r2SCAN+D4 run on ordered In0.5Ga0.25Al0.25Sb (No. 115), B at the Ga position, 1 in 4 finished: calculated largest E_g near the Fermi energy = 0.317 eV, calculated E_gap (HOMO-LUMO) = 0.317 eV
LDA run on V4C2PS(11-20) surface (No. 187), 4.6 Å film finished: DOS near E_F (about ±0.2 eV) = 0.708 states/eV per atom
vdW-DF-cx run on stillwellite-type PbBPO5 finished: calculated largest E_g near the Fermi energy = 4.337 eV, calculated E_gap (HOMO-LUMO) = 4.337 eV
rev-vdW-DF2 run on SiSn (Fmmm), (001) surface, 5.5 Å film, hydrogen-capped finished: calculated minimum direct band gap = 0.876 eV
PBEsol run on Nb4VC5, (110) film, about 9 Å thick ({321} on the underlying cubic axes), with Ta for the outermost Nb finished: average nearest-neighbor distance = 2.060 Å, thickness between the outermost atoms = 7.880 Å, distance from a substituent to the closest unsubstituted atom of the slab = 1.995 Å
r2SCAN+SOC run on Ca4Y3ScTe8 (No. 166), Ta at the Y position, 1 in 6 finished: DOS near E_F (about ±0.4 eV) = 0.377 states/eV per atom
r2SCAN-L run on Sc2C (P-3m1), Ti substituting for Sc, 1 in 18 finished: DOS near E_F (about ±0.4 eV) = 0.830 states/eV per atom
PBEsol run on Zr3IrRh2Zn3(10-10) surface (No. 189), 18.8 Å film finished: surface energy σ = 2.04 J/m²
r²SCAN run on Mg3Hf3Zr(0001) surface (No. 176), 4.9 Å film finished: average nearest-neighbor distance = 2.942 Å, vertical distance between the film's topmost and bottommost nuclei = 2.709 Å, smallest interatomic separation = 2.818 Å
vdW-DF-cx run on IrWO5 (No. 38), neutral O vacancy (next to 1 Ir and 1 W), 28-atom cell, from the pure elements (remark: doubtful: it includes the strain energy of another functional's geometry) finished: formation enthalpy = 3.96 eV
optPBE-vdW run on Ti3Ta2NbRu6 (No. 107), neutral Ru-on-Ti antisite defect (site 3 of 3), 24-atom cell finished: DOS near E_F (about ±0.4 eV) = 0.693 states/eV per atom
PBEsol run on Pb3Sn2Se5(11-20) surface (No. 166), 4.3 Å film finished: CBM depth below vacuum = 3.40 eV
r²SCAN run on B5N4P(100) surface (No. 82), 12.1 Å film finished: ionization energy = 5.37 eV
r²SCAN run on TaW2Mo2 (R-3m), Hf substituting for W, 1 in 14 (remark: doubtful) finished: ΔE_sub = 0.22 eV
HSE06 run on CaScCuSe3 (P21/m) finished: E_form = -1.64 eV atom⁻¹
HSE06 run on Zr2TiN2(100) surface (No. 12), 9.2 Å film finished: DOS near E_F (about ±0.2 eV) = 0.551 states/eV per atom